| crystal | symmetry | system | method | remark | highest optical phonon frequency at Γ [1/cm] |
|---|---|---|---|---|---|
| tetragonal magnesium boronitride | P4/mmm | (001) biaxial strain, ε = +1.5% | PET-OMat-S (machine-learned potential) | without LO-TO splitting | 1713 |